Computed values

Ag2CoScF7 [#74] was studied in r2SCAN+U and HSE06, where its frequency ω of the strongest infrared-active mode equals 475 cm⁻¹, its IR intensity of the most intense mode equals 570 km/mol, its total IR intensity equals 3140 km/mol and its maximum polar LO phonon wavenumber equals 594 cm⁻¹.

Within r2SCAN+rVV10, C6H4CuN5 [#2] is found to have a mean vibrational wavenumber of the Cu sublattice of 140 cm⁻¹, a mean vibrational wavenumber of the C sublattice of 878 cm⁻¹, a mean vibrational wavenumber of the N sublattice of 720 cm⁻¹ and a mean vibrational wavenumber of the H sublattice of 1664 cm⁻¹.